| crystal | space group | case | functional | remark | formation energy [eV atom⁻¹] |
|---|---|---|---|---|---|
| HfSi$_{2}$N$_{4}$ | I$\bar{4}$2d, No. 122 | - | r²SCAN | doubtful: it includes the strain energy of another functional's geometry | -1.40 |
| antimony selenide | Pnma, No. 62 | 2D sheet, 1-layer | r2SCAN+rVV10 | doubtful: it includes the strain energy of another functional's geometry | -0.17 |
| In$_{3}$GaAs$_{2}$Sb$_{2}$ | Cm, No. 8 | - | PET-MAD-S 1.6 (machine-learned potential) | - | -0.30 |
| triclinic ordered Bi₃SbSe₀.₅S₀.₅Te₅ | P1, no. 1 | - | r2SCAN+D3(BJ)-ATM | doubtful: it includes the strain energy of another functional's geometry | -0.24 |
| wolframite InTaO4 | P2/c | - | SevenNet-l3i5 (machine-learned potential) | - | -2.35 |
| Cd2MgZnSe4 | Pm | - | PBEsol | - | -0.74 |
| GaAlAs2 | P3m1 | - | SevenNet-l3i5+D3(BJ) (machine-learned potential) | - | -0.37 |
| Ti$_{3}$IrSi$_{4}$ | Pm, No. 6 | - | PBE | doubtful: it includes the strain energy of another functional's geometry | -0.64 |
| Hf$_{5}$ZrN$_{6}$ | C2/m, No. 12 | - | MACE-MPA-0 (machine-learned potential) | - | -1.81 |
| HfZrNi2Sn2 | R3m | - | PBE | - | -0.66 |
| Ag4Al3InTe8 | C2 | - | PET-OMat-S (machine-learned potential) | - | -0.35 |
| Ge$_{4}$TeSe$_{3}$ | R3m, No. 160 | - | SCAN | doubtful: it includes the strain energy of another functional's geometry | -0.13 |